## cubic CaSiO3 perovskite (Pm-3m, cubic), substitutional Fe impurity at the Si site, 1 in 8
r2SCAN+rVV10 results
net spin moment of the cell: 4.003 μB
largest spin moment on one atom: 3.456 μB

## Al7P6Sb (R3), Ge substituting for P (site 2 of 2), 1 in 24
r2SCAN meta-GGA results
lattice constant a: 10.41 Å
lattice constant c: 9.687 Å
mean distance from the doped site to its 4 nearest neighbours: 2.452 Å
change in volume per atom: 0.546 %

## güggenite (MgCu2O3)
HSE06 hybrid DFT results
density of states within about 0.4 eV of the Fermi level: 0.227 states/eV per atom

## monoclinic CuNb2Se6 (C2/m, monoclinic)
rVV10 results
volume: 22.8 Å³/atom

## trigonal Ni7Cu2 (P-31m, trigonal)
r2SCAN meta-GGA results
remark: doubtful
formation energy: 0.04 eV/atom

## In4Ga3As7 (P1), neutral As vacancy (site 2 of 7), 28-atom cell
r2SCAN meta-GGA results
mean outward shift of the defect site's first shell of neighbours: -0.142 Å
largest shift of a host atom: 0.888 Å

## SrCaSi (P31m), Ga substituting for Si (next to 6 Ca and 3 Sr), 1 in 9
DFT (PBEsol) results
theoretical gap between filled and empty levels: 0.000 eV

## orthorhombic Pt5Al (Cmmm, orthorhombic), substitutional Co impurity at the Pt site (site 1 of 3), 1 in 30
HSE06 hybrid DFT results
remark: doubtful: it includes the strain energy of another functional's geometry
substitution energy: -1.17 eV

## Co2FeAl (Fm-3m), Li substituting for Fe, 1 in 8
HSE06 hybrid DFT results
density of states within about 0.4 eV of the Fermi level: 0.197 states/eV per atom
spin polarisation near the Fermi level: 22.93 %
net spin moment of the cell: 45 μB
largest spin moment on one atom: 3.276 μB

## Cu3SbS4 (Pmn21), In substituting for Sb, 1 in 4
r2SCAN meta-GGA results
lattice constant a: 7.532 Å
lattice constant b: 6.531 Å
lattice constant c: 6.273 Å
mean distance from the doped site to its 4 nearest neighbours: 2.468 Å
change in volume per atom: -0.325 %

## tetragonal RuPtNi2 (P4/mmm, tetragonal), substitutional Pd impurity at the Pt site, 1 in 8
r2SCAN meta-GGA results
lattice constant a: 2.641 Å
lattice constant c: 7.144 Å
mean distance from the doped site to its 12 nearest neighbours: 2.636 Å
change in volume per atom: -0.148 %

## cubic La3CBi (Pm-3m, cubic)
SOGGA results
bulk modulus: 67 GPa

## orthorhombic Sr2Mg2GaSn (Pmc2_1, orthorhombic)
DFT-LDA results
theoretical band gap: 0.00 eV

## Cs2LiTlCl6 (Fm-3m), Pb substituting for Li, 1 in 4
DFT (PBEsol) results
remark: doubtful
substitution energy: 1.78 eV

## hexagonal Ca3Mg3In2 (P-62m, hexagonal), (10-10) slab, 13.9 Å film
DFT (PBEsol) results
surface energy: 0.86 J/m2

## V5Ru2Fe (I4/mmm), (100) surface, 4.1 Å film
HSE06 hybrid DFT results
remark: doubtful: it includes the strain energy of another functional's geometry
surface energy: 3.00 J/m2

## Sr2CaV2O8 (Cm)
PET-OMat-S (machine-learned potential) results
volume: 14.4 Å³/atom

## trigonal Hf2TiS2Se4 (P-3m1, trigonal), neutral Ti-on-Hf antisite defect, 36-atom cell
r2SCAN+D3(BJ) results
remark: doubtful: the average over energy may be far from the value at the Fermi level itself, and can even change the other way
density of states within about 0.4 eV of the Fermi level: 0.224 states/eV per atom

## La3TiAlS7 (P63)
DFT (PBEsol) results
remark: doubtful: it relaxed to a cell whose proportions differ from the given one's by over 8%
density of states within about 0.4 eV of the Fermi level: 0.296 states/eV per atom
spin polarisation near the Fermi level: 51.70 %
largest spin moment on one atom: 0.827 μB

## orthorhombic ordered ScSe0.25S0.75 (Cmmm, orthorhombic)
r2SCAN meta-GGA results
lattice constant a: 7.482 Å
lattice constant b: 10.55 Å
lattice constant c: 3.721 Å

## Fe4Co7Pt3 (P4mm), Mo substituting for Fe (site 3 of 4), 25% Mo
DFT (PBEsol) results
lattice constant a: 2.726 Å
lattice constant c: 22.67 Å
mean distance from the doped site to its 8 nearest neighbours: 2.619 Å
change in volume per atom: 1.858 %

## tetragonal RuCo2Al3 (P4/mmm, tetragonal), (110) slab, 6.1 Å film
DFT (PBEsol) results
work function: 4.89 eV

## Cd3Zn3S4Se2 (C2), (100) surface, 12.1 Å film
rev-vdW-DF2 results
remark: doubtful: it includes the strain energy of another functional's geometry
surface energy: 0.46 J/m2

## orthorhombic ordered Ga0.125Al0.875N (Amm2, orthorhombic), neutral Al monovacancy (site 1 of 5), 48-atom cell, from the pure elements
r2SCAN+D3(BJ)-ATM results
formation energy: 8.76 eV

## KBiTe2 (R-3m)
PBEsol+D3(BJ) results
remark: doubtful: it includes the strain energy of another functional's geometry
formation energy: -0.57 eV/atom

## hexagonal Ta2Nb3CN4 (P-6m2, hexagonal), substitutional Zr impurity at the Nb site (site 2 of 2), 1 in 12
HSE06 hybrid DFT results
substitution energy: 0.08 eV

## monoclinic Fe2Pt2Cu3Ni3 (Pm, monoclinic)
MACE-MPA-0 (machine-learned potential) results
bulk modulus: 171 GPa

## Mg2Pt5Au (Pbam), neutral Au-on-Pt antisite (site 2 of 3), 32-atom cell, from the pure elements
PET-OMat-S (machine-learned potential) results
formation energy: 0.14 eV

## triclinic Ta3S5 (P1, triclinic)
DFT-LDA results
remark: doubtful: it includes the strain energy of another functional's geometry
formation energy: -1.29 eV/atom

## orthorhombic SrCo2Ga5 (Immm, orthorhombic), (100) slab, 5.9 Å film
HSE06 hybrid DFT results
remark: doubtful: it includes the strain energy of another functional's geometry
surface energy: 1.20 J/m2

## tetragonal Ni2AuSn (I4/mmm, tetragonal), (101) slab, 4.4 Å film
DFT (PBEsol) results
work function: 4.68 eV

## tetragonal Mg2Sc2Ir4B (I4/mmm, tetragonal), (101) slab, 9.4 Å film
HSE12s results
density of states within about 0.2 eV of the Fermi level: 0.292 states/eV per atom